We ran PBEsol on a (110) film of CoPt (about 11 Å thick) and found that its magnetic moment per atom is 1.15 Bohr magnetons per atom.
We ran LDA on ordered Hf0.5Ti0.5TaO4 [I4/mmm, no. 139] and found that its magnetic moment per atom is 0.15 Bohr magnetons per atom.
When zirconium cobalt hydride(1 0 0) surface [Cmcm, no. 63] (7.1 Å slab) is calculated with PBE, the magnetic moment per atom is 0.16 Bohr magnetons per atom.
We ran r²SCAN on a (110) surface slab of PtFe (t ≈ 8 Å, outermost Fe atoms replaced with Ru) and found that its magnetic moment per atom is 1.42 Bohr magnetons per atom.
We ran r2SCAN+rVV10 on cobalt arsenide [Pnma, no. 62] and found that its magnetic moment per atom is 0.17 Bohr magnetons per atom.
We ran LDA on NiPt(10-10) surface [R-3m, no. 166] (6.2 Å slab) (remark: doubtful) and found that its magnetic moment per atom is 0.44 Bohr magnetons per atom.
We ran PBE on an ultrathin sheet of InCr2FeO4Cl4 (remark: not the ground state) and found that its magnetic moment per atom is 0.89 Bohr magnetons per atom.
When iron oxychloride [Pmmn, no. 59] is calculated with optB88-vdW (remark: not the ground state), the magnetic moment per atom is 1.40 Bohr magnetons per atom.
When an ultrathin sheet of tetragonal iron telluride [P4/nmm, no. 129] (number of layers: 1) is calculated with rev-vdW-DF2, the magnetic moment per atom is 0.93 Bohr magnetons per atom.
When B31 manganese phosphide(0 0 1) surface (11.7 Å slab) is calculated with MS2, the magnetic moment per atom is 0.89 Bohr magnetons per atom.
When CrAu4(1 1 0) surface [I4/m, no. 87] (4.6 Å slab) is calculated with r²SCAN, the magnetic moment per atom is 0.83 Bohr magnetons per atom.
When half-Heusler NiMnSb(1 1 0) surface (4.2 Å slab) is calculated with PBE, the magnetic moment per atom is 1.34 Bohr magnetons per atom.